First-principles data

CsK2InCl6 [R-3] | DFT (r2SCAN) (remark: doubtful) | hole effective mass m_h* harmonically averaged over directions 4.194 m₀
TaMn [Pm-3m] | DFT-LDA (remark: without LO-TO splitting) | highest Γ-point phonon frequency 229 cm⁻¹
Pd4Cu [I4/mmm] | hybrid DFT (HSE06) (remark: doubtful) | electronic density of states near the Fermi level (within about 0.2 eV) 0.853 states/eV per atom
InHf2Ti [P4/mmm] | hybrid DFT (HSE06) | calculated energy gap 0.0 eV